DFT results

rutile germanium dioxide; rigid-ion Morse (force field); ΔE relative to Pa-3: -334.8 meV/atom